Al5In2As4P3 (space group R3m, No. 160), -1% biaxial strain parallel to (0001) by r²SCAN -> a-axis lattice constant 3.995 angstrom, c-axis length 69.78 angstrom, volumetric mass density 3.910 g/cm^3, average nearest-neighbor distance 2.437 angstrom, shortest bond length from In to its first coordination sphere 2.500 angstrom, largest In–ligand distance in the first coordination shell 2.560 angstrom
Sn3GeS2Se6 (space group P3m1), +2.4% uniaxial strain along [1-100], other dimensions held by r2SCAN+D3(BJ) -> strain energy per atom 5.004 meV per atom, axial stress under uniaxial loading (tensile positive) 2.644 GPa
In3O2 (space group R-3m) by PBEsol (remark: without LO-TO splitting) -> ω_max(Γ) 330 1/cm
Y2GeSi2 (space group Immm, No. 71) by r²SCAN -> formation energy from the elements -0.75 eV per atom
ordered Mg0.8Hg0.2Te (space group R3m, No. 160) by HSE06 -> volume 34.1 Å³ per atom
1T-TaSe2 (space group P-3m1, No. 164), +0.8% uniaxial strain parallel to [11-20] by rVV10 -> lowest q = 0 optical phonon frequency ν_opt (minus sign if imaginary) 136.6 1/cm
MnZn3Te4 (space group P-42m), +1.6% biaxial strain in the (110) plane by revM11 -> theoretical energy band gap 6.25 eV
Hf2ZrRuN4 (space group P4mm) by HSE06 -> theoretical energy band gap 0.00 eV
Zn4BeS3Se2 (space group R3m, No. 160) by HSE06 -> theoretical energy band gap 2.80 eV
10H-SiC (space group P3m1, No. 156), +0.5% biaxial strain parallel to (10-10) by DD-r2SCANH -> theoretical min. direct gap 4.467 eV [expt.: unstrained SiC (3C, F-43m): smallest direct gap 6.0 eV (298 K)]
InSi2 (space group R-3m, No. 166) by MACE-MPA-0 (machine-learned potential) (remark: without LO-TO splitting) -> ω_max(Γ) 351 1/cm
Al4GeO8 (space group C2/m) by r²SCAN -> shortest bond length from Al to its first coordination sphere 1.743 angstrom, largest Al–ligand distance in the first coordination shell 1.992 angstrom